{"formula": "RuAuZnSn", "sg": "F-43m", "xc": "r2SCAN", "density of states within about 0.2 eV of the Fermi energy [states/eV per atom]": 0.704, "Fermi-surface average of vF [10⁵ m/s]": 4.811}
{"formula": "infinite-layer SrCuO2", "sg": "P4/mmm", "xc": "PBEsol", "density of states within about 0.2 eV of the Fermi energy [states/eV per atom]": 0.176, "Fermi-surface average of vF [10⁵ m/s]": 6.816}
{"formula": "TiAuIn₂", "sg": "P4/mmm", "case": "-3.6% strain along the [001] axis, no transverse cell relaxation", "xc": "mTASK", "density of states within about 0.2 eV of the Fermi energy [states/eV per atom]": 0.496, "Fermi-surface average of vF [10⁵ m/s]": 4.814}
{"formula": "Hf₂SSe₂Te", "sg": "P3m1", "xc": "LDA", "density of states within about 0.2 eV of the Fermi energy [states/eV per atom]": 0.218}
{"formula": "AuIn", "sg": "Pm-3m", "xc": "sX-LDA", "density of states within about 0.2 eV of the Fermi energy [states/eV per atom]": 0.377, "Fermi-surface average of vF [10⁵ m/s]": 13.82}
{"formula": "Ca₂N₂F", "sg": "C2/c", "case": "+1% biaxial strain parallel to (001)", "xc": "optB86b-vdW", "density of states within about 0.2 eV of the Fermi energy [states/eV per atom]": 0.285}
{"formula": "CaYIr4", "sg": "F-43m", "case": "+3% biaxial strain in the (001) plane, other dimensions held", "xc": "OFR2", "density of states within about 0.2 eV of the Fermi energy [states/eV per atom]": 0.915, "strain energy [meV/atom]": 39.41, "avg. in-plane stress (+ = tension) [GPa]": 11.42}
{"formula": "ZrPtSe₂Te₂", "sg": "P3m1", "case": "under uniaxial strain of +1.5% in the [11-20] direction", "xc": "r²SCAN+D3(BJ)", "density of states within about 0.2 eV of the Fermi energy [states/eV per atom]": 0.172, "strain energy [meV/atom]": 1.789, "tension-positive uniaxial stress [GPa]": 1.499}